- rhombohedral NbHf4C5 (R-3m), fluorine dissolved at low concentration: PBEsol heat of solution of F on C's site -3.06 eV, heat of solution of F on C's site at saturation 1.19 eV, change of volume by one atom of F on C's site 2.7 Å³
- NaBa2ReO6 (Fm-3m), (111) surface: DD-RSH-CAM, as a correction to r²SCAN+rVV10 (remark: about 1.9 eV more on a face of like energy) ionisation energy by DD-RSH-CAM 5.43 eV, electron affinity by DD-RSH-CAM 0.97 eV